Calculated properties

crystal, symmetry, measured, theory, remark, magnetic moment [μ_B/atom]
CuHg2InSe4, Cm, -, r2SCAN+rVV10, -, 0.00
intermetallic Mn2Ga3, "P-3m1, no. 164", -, r2SCAN meta-GGA, the magnetic order is undecided, 1.32
Cu2CdGeTe3S, Cm, -, HSE06 hybrid DFT, -, 0.00
tetradymite-type Sb2Te2Se, -, -, rev-vdW-DF2, -, 0.00
As1 Ga1 O1 Sr1, "P6_3mc, no. 186", -, HSE06 hybrid DFT, -, 0.00
Ga1 I3 O9, "P6_3, no. 173", -, r2SCAN meta-GGA, -, 0.00
Na2ZnGeO4, Pc, -, r2SCAN meta-GGA, -, 0.00
Er2NiS (erbium nickel sulfide), "R-3m, no. 166", -, r2SCAN meta-GGA, 4f moments left out, 0.00
In3Te2 (indium telluride), "P-3m1, no. 164", -, r2SCAN meta-GGA, -, 0.00
Hg2Mn3O8, C2/m, -, r2SCAN+U, -, 0.00
ZnIn2SnO6 (zinc indium tin oxide), "Ibca, no. 73", -, r2SCANh, -, 0.00
GaAlN2 (gallium aluminum nitride), "Pna2_1, no. 33", -, r2SCAN+rVV10, -, 0.00
double perovskite Nd2ZnIrO6, -, -, r2SCAN meta-GGA, 4f moments left out, 0.00
Pd4Au3, Immm, -, r2SCAN meta-GGA, -, 0.00
Mn2TiO4, P4322, "Mn2TiO4 (β, Fd-3m): saturation moment per atom = 0.071 μB", r2SCAN+U, -, 0.00
La4ThSb5 (lanthanum thorium antimonide), "I4/m, no. 87", -, r2SCAN meta-GGA, -, 0.00